At the HSE level, the (001) GaAlCl$_{4}$ surface (P2$_{1}$/c) (d$_{slab}$ = 4.7 Å) (remark: doubtful: it includes the strain energy of another functional's geometry) shows a surface energy of 0.01 J/m2.
According to HSE, the (110) TaNbWMo surface (P4mm) (d$_{slab}$ = 9.0 Å) (remark: doubtful: it includes the strain energy of another functional's geometry) has a surface energy of 3.00 J/m2.